DFT results

compound & space group & system & observed & method & result \\
\hline
cubic rubidium potassium mercury telluride RbKHgTe & No. 216 & Na incorporated on the K sublattice (NaK), on 1 of 8 sublattice sites & - & HSE & calculated largest eigenvalue gap in the neighborhood of the Fermi level 2.234 eV; calculated highest occupied to lowest unoccupied eigenvalue gap 2.234 eV \\
tetragonal manganese boride Mn2B & No. 140 & - & a = 5.148, c = 4.208 Å (CuAl2 type, X-ray diffraction) & GGA-PBEsol & a-axis lattice constant 5.010 Å; unit-cell parameter c 4.063 Å \\